DFT results

Q: What does r2SCAN+rVV10 give for the (01-13) surface of trigonal Cd3Te2S (P3m1, trigonal)?
A: The E_surf is 0.4 J/m^2.

Task: estimate the r2SCAN meta-GGA result for the (11-20) surface of trigonal MgBe25Te26 (P3, trigonal).
Answer: E_surf 0.4 J/m^2

Q: What does r2SCAN meta-GGA give for the (0001) surface of rhombohedral magnesium metaborate (R-3, rhombohedral)?
A: The E_surf is 0.6 J/m^2.

Q: What does r2SCAN meta-GGA give for the (114) surface of tetragonal ErNiZnSi2 (I-4m2, tetragonal) (spin-unpolarized)?
A: The E_surf is 1.6 J/m^2.

Q: What does DFT (PBEsol) give for the (110) surface of L21 ScCu2Al?
A: The E_surf is 1.6 J/m^2.

Task: estimate the r2SCAN+rVV10 result for the (010) surface of CdSb2 (P21/c).
Answer: E_surf 0.5 J/m^2

Q: What does r2SCAN+rVV10 give for the (105) surface of In4AsP3 (I-42m)?
A: The E_surf is 0.9 J/m^2.

Q: What does r2SCAN+rVV10 give for the (001) surface of monoclinic YHf3S6 (C2/m, monoclinic)?
A: The E_surf is 0.8 J/m^2.

Q: What does r2SCAN meta-GGA give for the (211) surface of YOF (C2/c)?
A: The E_surf is 1.1 J/m^2.

Q: What does r2SCAN meta-GGA give for the (11-20) surface of Ge3N4 (P31c) (remark: may be polar)?
A: The E_surf is 2.1 J/m^2.

Q: What does r2SCAN meta-GGA give for the (120) surface of monoclinic SbAs3O6 (P2_1, monoclinic) (remark: may be polar)?
A: The E_surf is 0.5 J/m^2.

Q: What does r2SCAN meta-GGA give for the (100) surface of purple plague (AuAl2)?
A: The E_surf is 1.6 J/m^2.

Q: What does r2SCAN meta-GGA give for the (201) surface of monoclinic tungsten trioxide (P2/c, monoclinic) (remark: perhaps lowered by a distortion)?
A: The E_surf is 0.5 J/m^2.

Q: What does r2SCAN+rVV10 give for the (100) surface of orthorhombic MgHg2Se3 (Cmc2_1, orthorhombic)?
A: The E_surf is 0.3 J/m^2.

Q: What does r2SCAN+U give for the (010) surface of FeNbO4 (Pmmn)?
A: The E_surf is 0.7 J/m^2.

Task: estimate the r2SCAN meta-GGA result for the (101) surface of orthorhombic indium monoxide (Pbca, orthorhombic) (remark: perhaps lowered by a distortion).
Answer: E_surf 0.9 J/m^2

Q: What does r2SCAN meta-GGA give for the (11-1) surface of monoclinic aluminum antimonate (P2/c, monoclinic)?
A: The E_surf is 1.4 J/m^2.

Task: estimate the r2SCAN+rVV10 result for the (0001) surface of YInTe2 (R-3m).
Answer: E_surf 0.3 J/m^2

Q: What does r2SCAN meta-GGA give for the (110) surface of Cs2NaGaOS2 (P21/c)?
A: The E_surf is 0.2 J/m^2.

Task: estimate the r2SCAN+rVV10 result for the (331) surface of cubic ordered Hg0.25Zn0.75S (P-43m, cubic) (remark: may be polar).
Answer: E_surf 0.7 J/m^2

Q: What does r2SCAN meta-GGA give for the (22-1) surface of monoclinic TlBaLaSc2Se2S4 (Cc, monoclinic)?
A: The E_surf is 0.5 J/m^2.

Task: estimate the r2SCAN meta-GGA result for the (10-11) surface of TiP-type HfAs.
Answer: E_surf 1.4 J/m^2

Task: estimate the r2SCAN+rVV10 result for the (213) surface of tetragonal Ag6SiO4(SO4) (I4_1/amd, tetragonal).
Answer: E_surf 0.8 J/m^2

Q: What does r2SCAN+rVV10 give for the (01-12) surface of rhombohedral Bi4CuRh4SnIr3Te3Se8 (R3, rhombohedral)?
A: The E_surf is 1.0 J/m^2.

Q: What does r2SCAN meta-GGA give for the (012) surface of orthorhombic calcium metagermanate perovskite?
A: The E_surf is 1.1 J/m^2.

Q: What does r2SCAN+U give for the (101) surface of Cu2Ta4O11 (C2) (remark: perhaps lowered by a distortion)?
A: The E_surf is 1.1 J/m^2.

Q: What does r2SCAN meta-GGA give for the (10-17) surface of rhombohedral TlPb2LaSnSe5 (R3m, rhombohedral)?
A: The E_surf is 0.3 J/m^2.

Q: What does r2SCAN meta-GGA give for the (10-11) surface of hexagonal V2MoN3 (P-6m2, hexagonal)?
A: The E_surf is 2.7 J/m^2.

Task: estimate the r2SCAN meta-GGA result for the (10-11) surface of trigonal ScAlTeO6 (P321, trigonal).
Answer: E_surf 1.5 J/m^2

Task: estimate the r2SCAN+rVV10 result for the (001) surface of triclinic SiB6As (P-1, triclinic).
Answer: E_surf 1.7 J/m^2

Q: What does r2SCAN+rVV10 give for the (0001) surface of rhombohedral BiTiSe2 (R-3m, rhombohedral)?
A: The E_surf is 0.4 J/m^2.

Q: What does r2SCAN meta-GGA give for the (21-1) surface of Li3CaSbO5 (P-1)?
A: The E_surf is 0.8 J/m^2.